First-principles data

Calculations on four-coordinate vacancy next to Sr in HfO2 (Δμ(O) = −3 eV) with HSE06 yield a first-electron trap depth of 1.85 eV and a relaxation energy for the first trapped electron of 1.20 eV.